bare C54-phase TiSi$_{2}$(001), intact adsorbed SiH2(NHtBu)2, coverage 0.64 per nm² by r2SCAN on r2SCAN+rVV10 geometries (remark: the thin slab distorts; the surface is metastable, as it has a lower form; at best metastable, as a reacted form is lower) -> Φ (with adsorbate) 3.09 eV
O(2×1)/Mo(110) with threefold-hollow adsorption at θ_O = 0.5, adsorbed product of the step MoO2Cl2 → MoO2Cl* + Cl*, coverage 0.89 per nm² by r2SCAN on r2SCAN+rVV10 geometries (remark: the product may have lower forms) -> Φ (with adsorbate) 5.49 eV
bare (0001)-oriented cobalt surface, reacted WOCl4 (split into Cl3OW (on Co) and Cl (on Co)), coverage 1.19 per nm² by r2SCAN on r2SCAN+rVV10 geometries (remark: other products may be lower) -> Φ (with adsorbate) 5.25 eV
bare (110)-oriented tungsten surface, intact adsorbed RuCpEt(CO)2, coverage 0.88 per nm² by r2SCAN on r2SCAN+rVV10 geometries -> Φ (with adsorbate) 3.84 eV
Ru(0001) with one hcp-bound O atom per four top-layer Ru atoms (2×2 periodicity), intact adsorbed WOCl4, coverage 0.99 per nm² by r2SCAN on r2SCAN+rVV10 geometries (remark: at best metastable, as a reacted form is lower) -> Φ (with adsorbate) 5.86 eV
bare (111)-oriented iridium surface, adsorbed product of the step NMe2* → MeN=CH2* + H* (earlier: NMe2 is adsorbed alone), coverage 0.98 per nm² by r2SCAN on r2SCAN+rVV10 geometries (remark: the product may have lower forms) -> Φ (with adsorbate) 4.74 eV
clean (100) facet of the cubic polymorph of TaN (distorted structure), intact adsorbed N2H4, coverage 0.65 per nm² by r2SCAN on r2SCAN+rVV10 geometries (remark: the thin slab distorts; the surface is metastable, as it has a lower form) -> Φ (with adsorbate) 2.53 eV